Simulation summary

Ta4W (space group R-3m), on the lattice of V4W / r2SCAN / mean distance to the closest neighbouring atom: 2.595 Å / average nearest-neighbor distance at the 14-coordinate Ta site: 2.789 Å
AuCu (space group I41/amd) / r2SCAN / frequency of the lowest Γ-point optical mode (negative values denote imaginary frequencies): 97.35 cm^-1